Computed values

a-InGaZnO4 (cooling rate 3 K/ps), O atom (neighbours Zn at 1.95 Å (which has 4 O), In at 2.01 Å (4 O), In at 2.09 Å (5 O)), undefected host, quenched structure no. 2, broadening width 1 eV, energies corrected to reproduce the experimental peak in ZnO
functional: r²SCAN with a full core hole
remark: not checked against measurements; a learned potential made the glass
O K-edge absorption intensity at the top of peak 1 of 2 (as a cross section): 1.00 Mb
σ_peak (O K-edge, 2nd of 2 peaks): 0.68 Mb